Calculated properties

With r2SCAN molecular dynamics, we obtain for the recoil ejection of H2O from the surface of hydroxylated monoclinic HfO2(-111), with 2.3 terminal OH, 2.3 bridging OH and 2.3 H2O per nm² (surface-normal impulse toward the vacuum on all of H2O, linked to the slab by 1 O–Hf bond, its O located 0.25 Å below the uppermost atom, 1.31 nm² cell at 0 K) (remark: not checked against measurements; may be off, as the trajectory didn't conserve energy well; the threshold for a recoil of one of its atoms alone could be quite different) a threshold recoil energy of 1.53 eV and a ratio of the threshold recoil energy to the frozen-atom removal energy of 0.92.